formula; symmetry; theory; highest mode slope [cm-1/GPa]; highest mode Gruneisen parameter; least Gruneisen parameter of modes from 50 cm-1; bulk modulus [GPa]
Sb₂O₅; C2/c, No. 15; r²SCAN; 4.3; 0.75; -0.05; 150